[transition-state theory on rev-vdW-DF2//r2SCAN+rVV10 (no better than guessing on published processes)] H-passivated Si(100)-2×1 surface (one H per dimer atom) relative to amorphous SiO2 with 4.1 OH groups per nm², initial uptake of SiH3(NSi2H6) with no inhibitor, gas-phase precursor at a pressure of 10 Pa (remark: this method missed its lab check on sticking probabilities; first steps on ideal surfaces, not a film's selectivity; one patch of a glass that a learned potential made; the slab has a lower form; this approach missed its lab check on selectivity): common logarithm of the H-terminated Si to SiO2 uptake-rate ratio at T = 150 °C = -15.1, common logarithm of the H-terminated Si to SiO2 uptake-rate ratio at T = 250 °C = -12.0, common logarithm of the H-terminated Si to SiO2 uptake-rate ratio at T = 350 °C = -9.9